Compound	Space group	Case	Method	Result
orthorhombic SiSe2	Ibam	ε_[100] = -0.75%, uniaxial	HSE06+D3	calculated smallest direct gap 3.246 eV; hole mass (harmonic mean over directions) 1.431 m_e
rhombohedral Ba3SiN3	R-3	-	SCAN	calculated smallest direct gap 0.179 eV
rhombohedral LaKSSe	R3m	-	DFT-HSE06	calculated smallest direct gap 3.563 eV
trigonal SnCdCl6	P312	-	DFT-HSE06	calculated smallest direct gap 2.915 eV
Ca5BiPO2	Cm	-	HSEsol	calculated smallest direct gap 2.005 eV; median energy of the optical transitions 4.334 eV
triclinic H3Se2	P1	-	r2SCAN+D3(BJ)	calculated smallest direct gap 3.040 eV
hexagonal Nb2SrBa3O9	P63/mmc	+1% equibiaxial strain in (0001)	DFT-PBEsol	calculated smallest direct gap 3.441 eV
trigonal ZnCdMg2O4	P3m1	-	GW (G₀W₀@r2SCAN)	calculated smallest direct gap 2.312 eV
monoclinic CdGeZn2O4	P2/m	in the CdSnZn2O4 lattice	AM05	calculated smallest direct gap 1.575 eV
orthorhombic AlO	Imm2	-1% equibiaxial strain in (010)	DFT-HSE06	calculated smallest direct gap 3.260 eV; hole mass (harmonic mean over directions) 1.256 m_e; energy relative to the unstrained cell 2.582 meV/atom; mean in-plane stress, positive in tension -2.699 GPa
triclinic C17H13F3O5S	P-1	at 0.5 GPa	r2SCAN+D3(BJ)	calculated smallest direct gap 1.930 eV
trigonal AlAsSiS	P3m1	-0.5% equibiaxial strain in (0001)	RS-DDH	calculated smallest direct gap 2.853 eV; median energy of the optical transitions 5.712 eV